TmBa31O31N (No. 12) was studied in r2SCAN0 (remark: 4f levels left out), where its computed VBM–CBM gap equals 2.67 eV.
Sc8C3N12 (No. 162) was studied in HSEsol, where its formation enthalpy equals -1.46 eV per atom.
MgLiOF (No. 123) was studied in HSE06 hybrid DFT, where its computed minimum direct band gap equals 5.05 eV.
Within r2SCAN meta-GGA, the (100) scandium monoxide surface (No. 225) is found to have an electron work function of 2.15 eV.
PtFe2 (No. 10) was studied in r2SCAN meta-GGA, where its total magnetic moment per atom equals 2.17 μ_B/atom.
Within r2SCAN+rVV10, Sn7PbTe8 (No. 225) is found to have a shear modulus μ of 31 GPa and a Young's modulus E of 76 GPa.
the (101) PbAl3CdAs5 surface (No. 1) was studied in r2SCAN meta-GGA (remark: may be polar), where its E_surf equals 0.75 J m-2.
Within r2SCAN meta-GGA, DyPdSb (F-43m) (remark: 4f moments left out) is found to have a total magnetic moment per atom of 0.00 μ_B/atom.
The (0001) surface of C8H (P-3m1) was studied in r2SCAN+rVV10, where its E_surf equals 0.18 J m-2.
Within r2SCAN+U+rVV10, the (101) CuMgO4H4 surface (No. 14) (remark: perhaps lowered by a distortion) is found to have an E_surf of 0.57 J m-2.
WVNaRb4O4F8 (No. 25) was studied in derived from HSE06, and from the study of self-trapping (r2SCAN+rVV10, with the carrier's self-interaction removed), with any spin-orbit correction, where its computed separation of the self-trapped hole level from the CBM (any SOC correction included in the gap) equals 2.02 eV.
Within HSE06, as a correction to r2SCAN+rVV10, the (100) MgKAs surface (No. 129) (atoms: as cut) is found to have a HSE06 depth of the valence band maximum below the vacuum level of 4.28 eV and a HSE06 electron affinity of 1.99 eV.
Ga3CoNb6 (No. 38) was studied in r2SCAN meta-GGA, where its maximum local magnetic moment equals 1.43 Bohr magnetons, its μ_0M_s equals 0.00 T, its modulus of the electron spin polarization P(E_F) equals 0.00 % and its lowest energy among non-FM spin configurations, referenced to FM equals -27 meV per magnetic atom.
Within r2SCAN meta-GGA, Cu4Ru2Ba2As3P2 (No. 139) is found to have a total magnetic moment per atom of 0.00 μ_B/atom.
Within r2SCAN meta-GGA, the (01-12) surface of Na2MoO4 (R-3) is found to have an E_surf of 0.38 J m-2.
bismuth titanate (No. 148) was studied in r2SCAN meta-GGA, where its computed minimum direct band gap equals 2.48 eV.